{"formula": "orthorhombic Hg₃PbS₂Se₂", "sg": "#35", "xc": "DFT-PBEsol", "atomic volume [Å^3/atom]": 28}
{"formula": "triclinic CsSe₃", "sg": "#2", "xc": "DFT-r2SCAN", "atomic volume [Å^3/atom]": 36}